First-principles data

1. LiYPdSi (F-43m): r2SCAN meta-GGA formation energy -0.74 eV/atom
2. PdAg (P-6m2): r2SCAN meta-GGA (remark: without LO-TO splitting) maximum zone-center phonon frequency (no LO-TO splitting) 195 cm-1
3. BaZn2Ge2 (Fmmm): GGA-PBEsol (remark: doubtful: it relaxed to a cell whose proportions differ from the given one's by over 8%) formation energy -0.43 eV/atom
4. BaPbPtO3 (C2/m): BLYP (remark: doubtful: the gap is so narrow that the bands may be crossed or inverted) calculated band gap 0.04 eV
5. CdZn4Se2Te3 (R3m): r2SCAN+D4 volume per atom 27.0 A^3/atom
6. Sr2Ag2MgO2Se2 (I4/mmm): MACE-MPA-0+D3(BJ) (machine-learned potential) G_Hill 41.95 GPa, VRH Young's modulus 104.9 GPa, elastic constant C11 140.8 GPa, elastic constant C12 61.36 GPa, elastic constant C13 39.18 GPa, elastic constant C33 91.04 GPa
7. Cu2Al2SeS3 (C2), ε_[010] = +1%, uniaxial: PET-OMAD-S (machine-learned potential) volume per atom 18.8 A^3/atom
8. BeO (F-43m), at 4 GPa: HSE06+BSE Eb (lowest direct exciton) 0.638 eV, lowest bright exciton energy 9.032 eV, refractive index at 589 nm including excitonic effects 1.818 [experiment: BeO (hexagonal, P63mc) at ambient pressure: refractive index 1.719 (293 K); BeO (wurtzite, P63mc) at ambient pressure: exciton binding energy 175 meV]
9. ZrCoZn (Imma): GGA-PBEsol calculated density 8.248 g/cm³, mean nearest-neighbour (NN) spacing 2.565 Å, a-axis length 5.021 Å, b-axis length 5.087 Å, cell length c 6.796 Å, average distance from the Zr site to its 16 nearest neighbors 2.949 Å
10. cubic perovskite BaMoO3, ε_[001] = -0.5%, uniaxial: HSE06 hybrid DFT volume per atom 12.9 A^3/atom
11. CdBeSSe (Cm): r2SCAN meta-GGA volume per atom 20.9 A^3/atom
12. MgZnTe2 (P-4m2), ε_[001] = -1.2%, uniaxial: DD-r2SCANH calculated Eg (direct) 2.803 eV